DD-r2SCAN run on 4H-SiC, As incorporated on the Si sublattice paired with a Si vacancy (AsSi–VSi), in its lowest form at each charge (remark: the spin is unsure; not checked against measurements) finished: relaxation volume ΔV_rel of the -1 charge state, Fermi energy at the valence band edge = 4.9 Å3, relaxation volume for q = -1, E_F at the CBM = 4.5 Å3, formation energy shift per percent of tensile biaxial (001) strain, q = -1, at E_F = E_V = -82 meV/%, strain derivative of the defect formation energy for uniaxial stress along [100] (tensile strain positive), charge state -1, E_F at the VBM, minimum over defect orientations = -39 meV/%, strain coefficient of the formation energy (tension positive) for uniaxial loading along [100] with free lateral relaxation, most positive over orientations, charge -1, Fermi level at E_V = -24 meV/%
DD-r2SCAN run on zinc-blende GaP (space group F-43m, no. 216), S incorporated on the P sublattice (SP), in its lowest form at each charge (remark: not checked against measurements) finished: relaxation volume ΔV_rel of the +1 charge state, Fermi energy at the valence band edge = 2.0 Å3, relaxation volume for q = +1, E_F at the CBM = -0.8 Å3, formation energy shift per percent of tensile biaxial (001) strain, q = +1, at E_F = E_V = -13 meV/%, first derivative of the defect formation energy with respect to tensile strain, [110] uniaxial stress, q = +1, Fermi level pinned at the top of the valence band = -7 meV/%
DFT-r2SCAN run on cubic Cu₂O (space group Pn-3m, no. 224), Cl incorporated on the O sublattice paired with Cl incorporated on the O sublattice (ClO–ClO), in its lowest form at each charge (remark: not checked against measurements) finished: relaxation volume ΔV_rel of the -1 charge state, Fermi energy at the valence band edge = -9.7 Å3, relaxation volume for q = -1, E_F at the CBM = -12.6 Å3
DFT-HSE06 run on c-In₂O₃, Zr incorporated on the In sublattice paired with an O interstitial (Zr_In–Oᵢ), in its lowest form at each charge (remark: the pair may not be bound; not checked against measurements) finished: relaxation volume ΔV_rel of the +2 charge state, Fermi energy at the valence band edge = 10.3 Å3, relaxation volume for q = +2, E_F at the CBM = 22.2 Å3
DFT-HSE06 run on zinc-blende AlAs (space group F-43m, no. 216), Si incorporated on the Al sublattice paired with an Al vacancy (SiAl–VAl), in its lowest form at each charge (remark: not checked against measurements) finished: relaxation volume ΔV_rel of the -1 charge state, Fermi energy at the valence band edge = -15.0 Å3, relaxation volume for q = -1, E_F at the CBM = -11.5 Å3, minimum dE_f/dε over defect orientations for biaxial tensile strain in the (001) plane, q = -1, E_F at the VBM = 63 meV/%, max. slope of formation energy vs. (001) biaxial tensile strain across orientational variants of the defect, q = -1, E_F = VBM = 85 meV/%, strain derivative of the defect formation energy for uniaxial stress along [110] (tensile strain positive), charge state -1, E_F at the VBM, minimum over defect orientations = 8 meV/%, strain coefficient of the formation energy (tension positive) for uniaxial loading along [110] with free lateral relaxation, most positive over orientations, charge -1, Fermi level at E_V = 62 meV/%
DFT-r2SCAN run on Ti5Si3 (space group P63/mcm), interstitial Ar, most stable site, Ar next to 6 Ti (remark: rough, from a coarse k-mesh) finished: relaxation volume = 13.3 Å3
DFT-r2SCAN run on β-Ga2O3 (space group C2/m), Ca on Ga's site next to Li on Ga's site, in its lowest form at each charge (remark: not checked against measurements) finished: relaxation volume ΔV_rel of the -1 charge state, Fermi energy at the valence band edge = 10.9 Å3, relaxation volume for q = -1, E_F at the CBM = 3.7 Å3, formation energy shift per percent of tensile biaxial (001) strain, q = -1, at E_F = E_V = -276 meV/%, first derivative of the defect formation energy with respect to tensile strain, [100] uniaxial stress, q = -1, Fermi level pinned at the top of the valence band = -79 meV/%
DD-r2SCAN run on alpha-Al2O3 (space group R-3c), N on O's site next to Y on Al's site, in its lowest form at each charge (remark: the pair may not be bound; not checked against measurements) finished: relaxation volume ΔV_rel of the -1 charge state, Fermi energy at the valence band edge = 16.4 Å3, relaxation volume for q = -1, E_F at the CBM = 8.4 Å3, formation energy shift per percent of tensile biaxial (001) strain, q = -1, at E_F = E_V = -644 meV/%, strain derivative of the defect formation energy for uniaxial stress along [100] (tensile strain positive), charge state -1, E_F at the VBM, minimum over defect orientations = -234 meV/%, strain coefficient of the formation energy (tension positive) for uniaxial loading along [100] with free lateral relaxation, most positive over orientations, charge -1, Fermi level at E_V = -217 meV/%
DFT-HSE06 run on α-Ge, substitutional Al dopant paired with a substitutional Sb dopant (AlGe–SbGe), in its lowest form at each charge finished: Ω_rel at q = 0 = 13.2 Å3, strain derivative of the formation energy in charge state 0 under tensile biaxial strain in the (001) plane = -78 meV/%, dE_f/dε for uniaxial stress ∥ [110] (ε > 0 in tension, q = 0, min. over orientations) = -40 meV/%, strain derivative of the defect formation energy for uniaxial stress along [110] (tensile strain positive), charge state 0, maximum over defect orientations = -36 meV/%
DFT-HSE06 run on monoclinic HfO₂ (space group P2₁/c, no. 14), Nb incorporated on the Hf sublattice paired with Y incorporated on the Hf sublattice (NbHf–YHf), in its lowest form at each charge (remark: not checked against measurements) finished: Ω_rel at q = 0 = 3.0 Å3, strain derivative of the formation energy in charge state 0 under tensile biaxial strain in the (001) plane = -46 meV/%, dE_f/dε (uniaxial stress ∥ [100], tensile ε > 0, q = 0) = -16 meV/%
DFT-r2SCAN run on HfSiO4 (space group I41/amd), Fe on Hf's site, in its lowest form at each charge (remark: the spin is unsure; not checked against measurements) finished: Ω_rel at q = 0 = -2.7 Å3
DFT-r2SCAN run on cubic BAs (space group F-43m), Ti on B's site, in its lowest form at each charge (remark: not checked against measurements) finished: relaxation volume ΔV_rel of the +1 charge state, Fermi energy at the valence band edge = 14.8 Å3, relaxation volume for q = +1, E_F at the CBM = 13.7 Å3, formation energy shift per percent of tensile biaxial (001) strain, q = +1, at E_F = E_V = -200 meV/%, strain derivative of the defect formation energy for uniaxial stress along [110] (tensile strain positive), charge state +1, E_F at the VBM, minimum over defect orientations = -170 meV/%, strain coefficient of the formation energy (tension positive) for uniaxial loading along [110] with free lateral relaxation, most positive over orientations, charge +1, Fermi level at E_V = -26 meV/%
DD-r2SCAN run on HfZrO₄ (space group Pc, no. 7), C incorporated on the O sublattice paired with Y incorporated on the Hf sublattice (CO–YHf), an ordered alloy, in its lowest form at each charge (remark: the pair may not be bound; not checked against measurements) finished: relaxation volume ΔV_rel of the -2 charge state, Fermi energy at the valence band edge = 13.9 Å3, relaxation volume for q = -2, E_F at the CBM = 9.6 Å3
DFT-r2SCAN run on sinoite (Si₂N₂O), N-on-O antisite defect paired with an O-on-N antisite defect (NO–ON), in its lowest form at each charge (remark: not checked against measurements) finished: relaxation volume ΔV_rel of the -2 charge state, Fermi energy at the valence band edge = 3.5 Å3, relaxation volume for q = -2, E_F at the CBM = -17.8 Å3, formation energy shift per percent of tensile biaxial (001) strain, q = -2, at E_F = E_V = 22 meV/%, first derivative of the defect formation energy with respect to tensile strain, [100] uniaxial stress, q = -2, Fermi level pinned at the top of the valence band = 37 meV/%
DD-r2SCAN run on sphalerite (ZnS), Ag incorporated on the Zn sublattice paired with the H interstitial (Ag_Zn–Hᵢ), in its lowest form at each charge (remark: the pair may not be bound; not checked against measurements) finished: relaxation volume ΔV_rel of the -2 charge state, Fermi energy at the valence band edge = 12.9 Å3, relaxation volume for q = -2, E_F at the CBM = -6.9 Å3, minimum dE_f/dε over defect orientations for biaxial tensile strain in the (001) plane, q = -2, E_F at the VBM = -52 meV/%, max. slope of formation energy vs. (001) biaxial tensile strain across orientational variants of the defect, q = -2, E_F = VBM = -50 meV/%, strain derivative of the defect formation energy for uniaxial stress along [110] (tensile strain positive), charge state -2, E_F at the VBM, minimum over defect orientations = -39 meV/%, strain coefficient of the formation energy (tension positive) for uniaxial loading along [110] with free lateral relaxation, most positive over orientations, charge -2, Fermi level at E_V = -12 meV/%
DFT-r2SCAN run on hexagonal Ti₃SiC₂ (space group P6₃/mmc, no. 194), H interstitial (Hᵢ), another low site, H next to 3 Ti and 3 Si and 1 C, 2.03 Å from the nearest ideal Si site (remark: rough, from a coarse k-mesh) finished: relaxation volume = 0.8 Å3
DFT-PBEsol run on rock-salt ZrN (space group Fm-3m), Nb on Zr's site next to a vacancy of Zr, in the lowest form on its migration path (remark: a rival form or path lies close; not checked against measurements) finished: relaxation volume = -5.7 Å3
DD-r2SCAN run on zinc-blende ZnSe (space group F-43m, no. 216), Cl incorporated on the Se sublattice paired with In incorporated on the Zn sublattice (ClSe–InZn), in its lowest form at each charge (remark: not checked against measurements) finished: Ω_rel at q = 0 = 11.4 Å3, lowest (most negative or least positive) strain derivative of the formation energy among defect orientations, (001) biaxial tension, q = 0 = -80 meV/%, maximum dE_f/dε over defect orientations for biaxial tensile strain in the (001) plane, charge state 0 = 42 meV/%, dE_f/dε for uniaxial stress ∥ [110] (ε > 0 in tension, q = 0, min. over orientations) = -46 meV/%, strain derivative of the defect formation energy for uniaxial stress along [110] (tensile strain positive), charge state 0, maximum over defect orientations = 59 meV/%
DD-r2SCAN run on quartz (SiO₂) (space group P3₂21, no. 154), Mg incorporated on the Si sublattice paired with the K interstitial (Mg_Si–Kᵢ), in its lowest form at each charge (remark: depends on the cell's size; not checked against measurements) finished: relaxation volume ΔV_rel of the -1 charge state, Fermi energy at the valence band edge = 57.6 Å3, relaxation volume for q = -1, E_F at the CBM = 36.9 Å3, formation energy shift per percent of tensile biaxial (001) strain, q = -1, at E_F = E_V = -272 meV/%, strain derivative of the defect formation energy for uniaxial stress along [100] (tensile strain positive), charge state -1, E_F at the VBM, minimum over defect orientations = -164 meV/%, strain coefficient of the formation energy (tension positive) for uniaxial loading along [100] with free lateral relaxation, most positive over orientations, charge -1, Fermi level at E_V = -38 meV/%
DFT-HSE06 run on zinc-blende GaAs (space group F-43m), Cu on Ga's site next to Si on As's site, in its lowest form at each charge (remark: the pair may not be bound; an unsure charge correction) finished: relaxation volume ΔV_rel of the -3 charge state, Fermi energy at the valence band edge = -1.2 Å3, relaxation volume for q = -3, E_F at the CBM = -57.4 Å3
DFT-r2SCAN run on hexagonal La₂O₃, S incorporated on the O sublattice paired with an O vacancy (SO–VO), in the lowest form on its migration path (remark: not checked against measurements) finished: relaxation volume ΔV_rel of the +2 charge state, Fermi energy at the valence band edge = 22.3 Å3, relaxation volume for q = +2, E_F at the CBM = 22.9 Å3
DD-r2SCAN run on diamond cubic Si (space group Fd-3m), Au on Si's site next to C on Si's site, in its lowest form at each charge finished: relaxation volume ΔV_rel of the +1 charge state, Fermi energy at the valence band edge = -21.8 Å3, relaxation volume for q = +1, E_F at the CBM = -24.5 Å3, formation energy shift per percent of tensile biaxial (001) strain, q = +1, at E_F = E_V = 170 meV/%, strain derivative of the defect formation energy for uniaxial stress along [110] (tensile strain positive), charge state +1, E_F at the VBM, minimum over defect orientations = 6 meV/%, strain coefficient of the formation energy (tension positive) for uniaxial loading along [110] with free lateral relaxation, most positive over orientations, charge +1, Fermi level at E_V = 153 meV/%
DD-r2SCAN run on baddeleyite (ZrO₂), Ge incorporated on the Zr sublattice paired with Si incorporated on the Zr sublattice (GeZr–SiZr), in its lowest form at each charge (remark: not checked against measurements) finished: relaxation volume ΔV_rel of the +1 charge state, Fermi energy at the valence band edge = -2.5 Å3, relaxation volume for q = +1, E_F at the CBM = -2.2 Å3
DFT-r2SCAN run on orthorhombic TiSi₂ (space group Fddd, no. 70), Ar interstitial (Arᵢ), most stable site, Ar takes a site of Si and pushes that atom out, Ar next to 5 Ti and 10 Si, host Si displaced off the lattice sites (remark: rough, from a coarse k-mesh) finished: relaxation volume = 28.2 Å3
DD-r2SCAN run on alpha-quartz GeO₂, Al incorporated on the Ge sublattice paired with Y incorporated on the Ge sublattice (AlGe–YGe), in its lowest form at each charge (remark: not checked against measurements) finished: relaxation volume ΔV_rel of the -1 charge state, Fermi energy at the valence band edge = 24.1 Å3, relaxation volume for q = -1, E_F at the CBM = 16.5 Å3
DFT-r2SCAN run on zinc-blende InP (space group F-43m), Si on In's site next to interstitial H, in its lowest form at each charge (remark: the pair may not be bound) finished: relaxation volume ΔV_rel of the +2 charge state, Fermi energy at the valence band edge = 0.5 Å3, relaxation volume for q = +2, E_F at the CBM = 27.8 Å3, minimum dE_f/dε over defect orientations for biaxial tensile strain in the (001) plane, q = +2, E_F at the VBM = -27 meV/%, max. slope of formation energy vs. (001) biaxial tensile strain across orientational variants of the defect, q = +2, E_F = VBM = 11 meV/%, strain derivative of the defect formation energy for uniaxial stress along [110] (tensile strain positive), charge state +2, E_F at the VBM, minimum over defect orientations = -37 meV/%, strain coefficient of the formation energy (tension positive) for uniaxial loading along [110] with free lateral relaxation, most positive over orientations, charge +2, Fermi level at E_V = 9 meV/%
DFT-PBEsol run on B4 ZnO, Fe interstitial (Feᵢ), in the lowest form on its migration path (remark: a rival form or path lies close; not checked against measurements) finished: relaxation volume ΔV_rel of the +2 charge state, Fermi energy at the valence band edge = 16.5 Å3, relaxation volume for q = +2, E_F at the CBM = 19.6 Å3
DFT-HSE06 run on zinc-blende SiGe, Nb incorporated on the Si sublattice (NbSi), an ordered alloy, in its lowest form at each charge (remark: not checked against measurements) finished: relaxation volume ΔV_rel of the +1 charge state, Fermi energy at the valence band edge = 1.4 Å3, relaxation volume for q = +1, E_F at the CBM = -1.4 Å3, formation energy shift per percent of tensile biaxial (001) strain, q = +1, at E_F = E_V = -10 meV/%, strain derivative of the defect formation energy for uniaxial stress along [110] (tensile strain positive), charge state +1, E_F at the VBM, minimum over defect orientations = -58 meV/%, strain coefficient of the formation energy (tension positive) for uniaxial loading along [110] with free lateral relaxation, most positive over orientations, charge +1, Fermi level at E_V = 49 meV/%
DFT-PBEsol run on α-CaF₂, Ni interstitial (Niᵢ), in the lowest form on its migration path (remark: a rival form or path lies close; not checked against measurements) finished: relaxation volume ΔV_rel of the +2 charge state, Fermi energy at the valence band edge = 19.3 Å3, relaxation volume for q = +2, E_F at the CBM = 40.9 Å3
DFT-r2SCAN run on cubic C (space group Fd-3m, no. 227), substitutional Hf dopant (HfC), in its lowest form at each charge finished: relaxation volume ΔV_rel of the +1 charge state, Fermi energy at the valence band edge = 15.9 Å3, relaxation volume for q = +1, E_F at the CBM = 16.8 Å3, minimum dE_f/dε over defect orientations for biaxial tensile strain in the (001) plane, q = +1, E_F at the VBM = -834 meV/%, max. slope of formation energy vs. (001) biaxial tensile strain across orientational variants of the defect, q = +1, E_F = VBM = -784 meV/%, strain derivative of the defect formation energy for uniaxial stress along [110] (tensile strain positive), charge state +1, E_F at the VBM, minimum over defect orientations = -567 meV/%, strain coefficient of the formation energy (tension positive) for uniaxial loading along [110] with free lateral relaxation, most positive over orientations, charge +1, Fermi level at E_V = -256 meV/%
DD-r2SCAN run on sphalerite-type CdTe, Co incorporated on the Cd sublattice (CoCd), in its lowest form at each charge (remark: not checked against measurements) finished: Ω_rel at q = 0 = -16.1 Å3, strain derivative of the formation energy in charge state 0 under tensile biaxial strain in the (001) plane = 28 meV/%, dE_f/dε (uniaxial stress ∥ [110], tensile ε > 0, q = 0) = 14 meV/%
DD-r2SCAN run on wurtzite AlN (space group P6₃mc, no. 186), Sc incorporated on the Al sublattice paired with an Al vacancy (ScAl–VAl), in its lowest form at each charge (remark: not checked against measurements) finished: relaxation volume ΔV_rel of the -2 charge state, Fermi energy at the valence band edge = 11.2 Å3, relaxation volume for q = -2, E_F at the CBM = -2.8 Å3, formation energy shift per percent of tensile biaxial (001) strain, q = -2, at E_F = E_V = -601 meV/%, strain derivative of the defect formation energy for uniaxial stress along [100] (tensile strain positive), charge state -2, E_F at the VBM, minimum over defect orientations = -223 meV/%, strain coefficient of the formation energy (tension positive) for uniaxial loading along [100] with free lateral relaxation, most positive over orientations, charge -2, Fermi level at E_V = -203 meV/%